Calculations on a substitutional cadmium impurity at the tin site in tetragonal SnNiZr4 (P4/mcc, No. 124) (substituted fraction x = 1/4) with r²SCAN+SOC yield an average DOS within approximately ±0.4 eV of the Fermi level of 1.164 states/eV per atom.
Calculations on substitutional magnesium in cubic elemental tantalum (Ta) (Im-3m, No. 229) (substituted fraction x = 1/32) with DFT-PBEsol yield an average DOS within approximately ±0.4 eV of the Fermi level of 1.234 states/eV per atom.
With r²SCAN+rVV10, we obtain for rhombohedral Ni6RuIrGe2Si6 (R3, No. 146) an average DOS within approximately ±0.4 eV of the Fermi level of 0.312 states/eV per atom.
Calculations on hexagonal AlCuZr (P-6m2, No. 187) with WC yield an average DOS within approximately ±0.4 eV of the Fermi level of 0.619 states/eV per atom.
With rVV10, we obtain for a substitutional lead impurity at the antimony site in monoclinic In3SbTe6 (P2_1/m, No. 11) (substituted fraction x = 1/4) an average DOS within approximately ±0.4 eV of the Fermi level of 0.231 states/eV per atom.
Calculations on a neutral gallium vacancy in trigonal Ga3PdPt2Mg3 (P31m, No. 157) (cell size N_atoms = 27) with DFT-PBEsol yield an average DOS within approximately ±0.4 eV of the Fermi level of 0.343 states/eV per atom.
Calculations on a substitutional lanthanum impurity at the barium site in rhombohedral Pt2IrBa6 (R-3, No. 148) (substituted fraction x = 1/24) with HISS yield an average DOS within approximately ±0.4 eV of the Fermi level of 0.558 states/eV per atom.
With rVV10, we obtain for triclinic Sn3Ta2Se10 (P-1, No. 2) an average DOS within approximately ±0.4 eV of the Fermi level of 0.315 states/eV per atom.